DFT results

With LDA on r2SCAN+rVV10 geometries, we obtain for free-standing ZrO$_{2}$(111) (cubic P-43m parent phase, thickness of 8 cation layers) (clean slab with symmetry constraints) (remark: not checked against measurements; keeps its phase only while its symmetry is held) a surface formation energy (mean of both faces) of 1.37 J/m2, a relative energy with the bulk monoclinic (P21/c) phase set to zero of 305.5 meV per cation and a vacuum-level difference ΔE$_{vac}$ between the two sides (absolute value) of 0.08 eV.

Calculations on a free-standing (-111) slab of monoclinic (P21/c) Hf$_{0.5}$Zr$_{0.5}$O$_{2}$ with 5 cation layers (alternating Hf and Zr planes, +3% biaxial strain, clean surfaces) with PBEsol on r2SCAN+rVV10 geometries (remark: not checked against measurements) yield a surface formation energy (mean of both faces, relative to the equally strained crystal) of 1.24 J/m2, an excess energy over the strain-free bulk monoclinic polymorph (P21/c) of 438.0 meV per cation, an energy of the bulk counterpart under the same strain above the strain-free bulk P21/c phase of 76.5 meV per cation and a vacuum-level difference ΔE$_{vac}$ between the two sides (absolute value) of 0.01 eV.

With LDA on r2SCAN+rVV10 geometries, we obtain for a substrate-free HfO$_{2}$ film 3 cation layers thick, cut parallel to the (211) plane of the antipolar Pbca crystal (clean slab, indexed to a 10.0 × 5.2 × 5.0 Å bulk cell) (remark: not checked against measurements) a surface formation energy (mean of both faces) of 1.55 J/m2, a relative energy with the bulk monoclinic (P21/c) phase set to zero of 751.5 meV per cation, a ΔE$_{bulk}$ of the parent phase relative to the m-phase (P21/c) of 28.9 meV per cation and a vacuum-level difference ΔE$_{vac}$ between the two sides (absolute value) of 0.00 eV.

With RPBE//rev-vdW-DF2, we obtain for the (001) face of Al$_{3}$Ti (space group #139) (outer planes as cut: Al2/AlTi/Al2/AlTi at depths of 0.0/2.2/4.3/6.5 Å, axes: 3.8 × 3.8 × 8.6 Å) (remark: not checked against measurements) a surface formation energy (at mid-range chemical potentials) of 1.34 J/m2.

Calculations on anatase TiO$_{2}$ (001) (bulk I41/amd, free-standing slab, 6 cation layers) (2×2 supercell, 3 HCl adsorbed on each surface per 57 Å² cell) with one-shot HSE06 on r2SCAN+rVV10 orbitals and geometries (remark: not checked against measurements) yield a surface formation energy (mean of both faces, relative to the crystal and free HCl at 0 K) of 0.07 J/m2 and a binding energy per adsorbed HCl relative to the pristine film (negative for favorable binding) of -1.204 eV.